Task: estimate the r²SCAN result for Pt6AgIn (P4/mmm) (+1% biaxial strain in the (110) plane).
Answer: volume per atom 16.1 Å3/atom

Task: estimate the PET-OMat-S (machine-learned potential) result for rhombohedral ordered AlP0.5As0.5 (R3m).
Answer: volume per atom 22.2 Å3/atom